Calculated properties

## anatase (titanium dioxide), O vacancy neighboring substitutional Al on the Ti site, charge +2, spin 1/2, about C1 symmetry, nucleus: Ti with 6 O at 1.82 to 2.11 Å, 2.11 Å from the atom with the most spin
r2SCAN on HSE06 geometries results
remark: the defect's images may have set the spin's place
quadrupole coupling eQVzz/h of ⁴⁷Ti: 19.1 MHz
net spin on the atom (in its Voronoi cell): -0.021 electrons